LAK on r²SCAN geometries gives an O atom (bonded to 2 Ga and 2 Zn; to 1 Ga and 3 Zn without the defect; 3.55 Å from the defect) at an O vacancy (charge 0; the missing O was bonded to 2 Ga and 1 Zn; nearest metals Zn at 1.5 Å, Ga at 1.9 Å, Ga at 2.4 Å, Ga at 2.9 Å and Zn at 3.2 Å) in a-GaZnO (Ga:Zn = 1:2) (remark: such values missed their lab check; a learned potential made the glass; includes a lasting rearrangement of the glass) a ¹⁷O quadrupolar coupling constant C_Q of 2.58 MHz.
PBEsol on HSE06 geometries predicts that an O vacancy with 2 Al in place of 2 Hf beside it (charge +2; 1.2 Å into the monoclinic HfO2 from the interface; nearest its centre are O at 2.2 Å, O at 2.2 Å and O at 2.3 Å) in a stack of m-phase HfO$_2$(001) on an amorphous SiO$_2$ layer (remark: atoms' shifts narrowly missed their lab check; one small model of the interface; atoms move off their sites) has an initial-state O 1s BE shift due to the defect for the atom with the highest of 4 distinct values 3.4 Å from its center of 0.79 eV, a Hf 4f ΔBE due to the defect (initial state, single atom, r = 3.6 Å from the defect centre) of 0.78 eV, a change in O 1s binding energy on introducing the defect (initial-state model, single atom, lower in value of 2 kinds of site 3.7 Å from the defect centre) of 0.55 eV, a defect-induced O 1s XPS binding energy shift in the initial-state approximation for the one atom of the higher-valued of 2 types located 3.7 Å from the center of the defect of 0.76 eV, a change in O 1s binding energy on introducing the defect (initial-state model, single atom, lower in value of 2 kinds of site 4.2 Å from the defect centre) of 0.73 eV and a defect-induced O 1s XPS binding energy shift in the initial-state approximation for the one atom of the higher-valued of 2 types located 4.2 Å from the center of the defect of 1.09 eV.
transition-state theory with Eckart tunneling on CCSD(T)//ωB97X-D3(BJ) (ωB97X-V for some structures) gives gas-phase silyl group transfer between NiCl$_2$ and SiH$_2$Cl$_2$ producing Ni(SiHCl$_2$)Cl and HCl (remark: not checked against measurements; a large T1 diagnostic; needs a change of spin, so may be far slower; another path, which needs no crossing of spins, may set the rate; its basis overbinds saddles with such heavy atoms, so the barrier is probably too low) a log₁₀ k$_∞$ at 100 °C (singlet PES, k$_∞$ in cm³ molec⁻¹ s⁻¹) of -18.0, a log₁₀ k$_∞$ at 200 °C (singlet PES, k$_∞$ in cm³ molec⁻¹ s⁻¹) of -16.6, a log₁₀ k$_∞$ at 300 °C (singlet PES, k$_∞$ in cm³ molec⁻¹ s⁻¹) of -15.9 and a log₁₀ k$_∞$ at 400 °C (singlet PES, k$_∞$ in cm³ molec⁻¹ s⁻¹) of -15.4.
optB88-vdW//rev-vdW-DF2 gives CO adsorbed on Ir(100) (in-plane cell area 1.19 nm²) (remark: a forced packing, past saturation) an average chemisorption or physisorption energy per adsorbate at 15.1 per nm², negative if bound of -1.51 eV and an average chemisorption or physisorption energy per adsorbate at 16.8 per nm², negative if bound of -1.18 eV.
r²SCAN on r²SCAN+rVV10 geometries predicts that a C atom (bonded to 4 C) of intact adsorbed dicobalt hexacarbonyl tert-butylacetylene on pristine C54 TiSi$_2$(001) (surface coverage 0.64 nm⁻²) (remark: the thin slab distorts; the surface is metastable, as it has a lower form; partly dissociated, with a bond stretched by over 18%) has a C Bader charge (ground state) of 0.12 e.
RPBE-D3//r²SCAN+rVV10 predicts that CO on a GaN(0001) slab with 75% as many Cl as top Ga atoms (adsorbed without dissociation, 0.95/nm²) (remark: not checked against measurements; distant slab atoms move, so it may depend on the cell's size; the slab has an unscreened polarization field) has an E$_{ads}$ (negative for stable adsorption) of -0.03 eV.
optB88-vdW//rev-vdW-DF2 predicts that the reaction WOF4* → WOF3* + F* on Si-terminated tetragonal WSi2(112) precovered with 7.2 H per nm² (1.24 nm² cell) (remark: the same calculation in rev-vdW-DF2 missed its lab check on clean surfaces' barriers; the barrier may be too high, as the path starts above the reactants' lowest state; the layer rearranges into a higher form than its reference, and a lower one may exist; any barrier to entering the layer is left out) has an E$_{TS}$ − E(gas-phase reactant) of 0.06 eV.
BEEF-vdW on rev-vdW-DF2 geometries gives an ordered monolayer of the alkyne C10H18 (R-C≡CH → RCC* + ½ H2, R = octyl) on adsorbate-free Pt(111) surface (grafting density 4.28 molecules/nm², 2 per simulation cell) (remark: not checked against measurements) a ΔE$_{rxn}$ per molecule (vs uncoated surface + gas, negative if favourable) of -1.12 eV and a work function Φ of the uncoated substrate of 5.92 eV.
PBEsol on r²SCAN+rVV10 geometries predicts that an m-Hf$_{0.5}$Zr$_{0.5}$O$_2$ ($\bar{1}$11) slab in vacuum (P21/c, 6 cation layers) (Hf and Zr in alternate planes, 2×1 cell, bare, doped with 2 La for Hf and 1 O vacancy per 88 Å² cell, dopants in the outermost cation layer) (remark: the same calculation in r2SCAN+rVV10 missed its lab check) has a segregation energy, E(La at site) − E(La at slab centre) of -1.687 eV per La.
HSE predicts that the complex formed by tin on a lattice site and selenium on a lattice site in Si-I (total magnetic moment 0 μB for q = +2 and 1 μB for q = +1) (remark: such values missed their lab check) has an emission FWHM at 0 K for electron capture in charge state +2 of 0.06 eV and an emission FWHM at 0 K for hole capture in charge state +1 of 0.07 eV.
r²SCAN+rVV10 predicts that the reaction O-H* + O-Al(OiPr)2* → (O)2Al(OiPr)* + iPrOH (later ligand exchange; following O-H* + Al(OiPr)3 → O-Al(OiPr)2* + iPrOH; the grafted Al is bonded to one O and one OH of the surface) on a-SiO$_2$ slab with a surface OH concentration of 4.1 per nm² (in-plane supercell area of 1.45 nm²) (remark: one patch of a glass that a learned potential made) has a ΔZPE‡ of -0.15 eV and a zero-point contribution to the reaction energy, products at infinite separation of -0.05 eV.
r²SCAN+rVV10 gives a W atom (bonded to 6 C) of intact adsorbed W(CO)6 on TaN(100) (cubic, clean, distorted) (surface coverage 0.65 nm⁻²) (remark: the thin slab distorts; the surface is metastable, as it has a lower form; a lower magnetic state wasn't used) a smallest bond length d(W–C) of 2.00 Å, a longest W-C bond distance of 2.27 Å and a vertical distance above the highest heavy atom of the adsorbate-free surface of 2.3 Å.
CCSD(T)//ωB97X-D3(BJ) predicts that gaseous GeCl3(OEt) (name: trichloro(ethoxy)germane) (remark: not checked against measurements; the ion is at best metastable) has an AIE of 10.25 eV.
r²SCAN + transition-state theory predicts that an O vacancy in amorphous In-Ga-Zn oxide (In:Ga:Zn = 3:1:2) (168-atom sample no. 4) (remark: a learned potential made the glass; not checked against measurements; corrected for the glass's own relaxation) has a log₁₀ D$_q$ (cm² s⁻¹), q = +2, at 100 °C of -20.9.
r²SCAN predicts that a substitutional chlorine impurity (Cl_O) in amorphous In-Ga-Zn-O of composition In:Ga:Zn = 3:1:1 (on a threefold-coordinated O site with Ga (1.85, 1.95 Å) and In (2.16 Å) neighbors in the pristine host) (remark: a learned potential made the glass; not checked against measurements; one site in one model) has a Fermi level, counted upwards from the conduction band minimum, at which the ion takes two electrons and parts into a neutral O vacancy and a distant ion (charge +1) of 1.34 eV.
r²SCAN on HSE06 geometries gives platinum in an interstitial position in zinc-blende GaAs (space group F$\bar{4}$3m) (+1 charge state, S = 1/2, symmetry close to C1) a total spin population on the As atoms of 0.72 electrons, a total spin population on the Ga atoms of 0.12 electrons and a total spin population on the Pt atoms of 0.15 electrons.